Calculated properties

transition-state theory on optB88-vdW//r2SCAN+rVV10 predicts that the reaction C5H7O2* + H2O → Hacac + OH* at a full inhibitor layer of acetylacetone (enol) (bound by Hacac + OH* → C5H7O2* + H2O; 3.3 per nm²) on amorphous HfO$_{2}$ surface with an OH density of 6.7 nm⁻² (1.19 nm² supercell, gas pressure 10 Pa) (remark: r2SCAN+rVV10 missed its lab check on layers' densities and losses; a lower path may exist; one patch of a glass that a learned potential made; the loss may only thin the layer; the saddle may be that of another motion) has a log10 of the net rate per site in s⁻¹, ignoring competing reactions (150 °C) of -12.7, a log10 of the net rate per site in s⁻¹, ignoring competing reactions (250 °C) of -10.1, a log10 of the net rate per site in s⁻¹, ignoring competing reactions (350 °C) of -8.3 and a log10 of the net rate per site in s⁻¹, ignoring competing reactions (450 °C) of -7.0.
transition-state theory on rev-vdW-DF2//r2SCAN+rVV10 gives the reaction HfI4 → HfI4* (between the inhibitors) at a full inhibitor layer of 3-hexyne (bound by hexyne → C6H9* + ½ H2; 3.2 per nm²), less one molecule per cell, on bare Ru(0001) slab (1.57 nm² supercell, gas pressure 10 Pa) (remark: not checked against measurements; from a constrained structure, not a true saddle; the inhibitors move aside, over an unknown barrier; the top may be a constrained point on the way into the layer; with estimated vibrations) a log10 of the net rate per site in s⁻¹, ignoring competing reactions (350 °C) of -2.0.
transition-state theory on optB88-vdW//r2SCAN+rVV10 predicts that the reaction [C4H9S]* + MoCl5 → Cl* + [C4H9S]MoCl4 at a full inhibitor layer of butanethiol (bound by BuSH → C4H9S* + ½ H2; 7.0 per nm²), less one molecule per cell, on bare Rh(111) (0.99 nm² cell, gas at 10 Pa) (remark: not checked against measurements; a higher saddle may lie on the way; a lower path may exist; each molecule is taken to wait as the bound ion; from a constrained structure, not a true saddle; its electronic state is in doubt; r2SCAN+rVV10's magnetism here may be an artefact; the adsorbed precursor is ionized, so this holds only at about one per cell; the reference layer relaxed to a lower form; the true top may be higher; with estimated vibrations) has a log10 of the net rate per site in s⁻¹, ignoring competing reactions (250 °C) of -26.7, a log10 of the net rate per site in s⁻¹, ignoring competing reactions (400 °C) of -21.0 and a log10 of the net rate per site in s⁻¹, ignoring competing reactions (550 °C) of -17.4.
transition-state theory on r2SCAN+rVV10 gives the reaction [C3H5O]* + Hf(NMe2)4 → NMe2* + [C3H5O]Hf(NMe2)3* (Hf(NMe2)4 = tetrakis(dimethylamido)hafnium) at a full inhibitor layer of acetone (bound by acetone → C3H5O* + ½ H2; 4.7 per nm²), less one molecule per cell, on bare W(110) slab (1.48 nm² supercell, gas pressure 10 Pa) (remark: not checked against measurements; an unconfirmed saddle; the product can fall back, so it assumes a further step that takes 1 s; with estimated vibrations) a log10 of the net rate per site in s⁻¹, ignoring competing reactions (150 °C) of -17.0, a log10 of the net rate per site in s⁻¹, ignoring competing reactions (250 °C) of -17.3 and a log10 of the net rate per site in s⁻¹, ignoring competing reactions (350 °C) of -17.7.